First-principles data

Mn-doped 4H-SiC (P6₃mc, 1.3×10²¹ cm⁻³, 2.78% of Si sites substituted), periodic array of neutral dopants, site beside 4 C (quasi-cubic), at the undoped r2SCAN lattice, site symmetry 3m, no spin-orbit coupling by TASK on r2SCAN geometries (remark: not checked against measurements; another form is close in energy, and other methods may prefer it) → Mn contribution to the conduction band minimum 20 %, conduction band edge spin splitting (minority minus majority) -0.176 eV